At the PBEsol+SOC level, Fe₅Ir (Cmmm) shows a density of states within about 0.2 eV of the Fermi energy of 0.921 states/eV per atom, a largest on-site spin moment of 2.478 μB and a max. abs. orbital moment on a single atom of 0.091 μB.
According to r²SCAN, a (010)-oriented K₂TlBr₃ surface (Immm) (16.3 Å film) has a theoretical lowest direct bandgap of 4.139 eV.
According to GGA-PBEsol, SrCaCu2Cl8 (I422) has a volume per atom of 23 Å³/atom.
According to GAM, a (11-20)-oriented CdCN₂ surface (R-3m) (12.3 Å film) has an IP of 4.9 eV.